{"formula": "NiSi₃P₄", "sg": "I4̄2m", "case": "(001) in-plane biaxial strain of -4.5%", "xc": "PBEsol", "ε⊥ (normal to the (001) plane) [%]": 4.406}
{"formula": "ZnCdS₂", "sg": "P4̄m2", "case": "(001) in-plane biaxial strain of -2.4%", "xc": "PBEsol", "ε⊥ (normal to the (001) plane) [%]": 3.114}
{"formula": "GaB₂N₂P", "sg": "I4̄m2", "case": "(001) in-plane biaxial strain of +3.6%", "xc": "PBEsol", "ε⊥ (normal to the (001) plane) [%]": -2.388}
{"formula": "Ni₂YB₂C", "sg": "I4/mmm", "case": "(001) in-plane biaxial strain of -2%", "xc": "PBEsol", "ε⊥ (normal to the (001) plane) [%]": 1.954}